Calculated properties

compound & symmetry & method & remark & highest phonon wavenumber at q = 0 (without LO–TO splitting) [cm-1] \\
\hline
HfO$_{8}$Zr$_{3}$ & C222 & MACE-MPA-0 (machine-learned potential) & without LO-TO splitting & 688 \\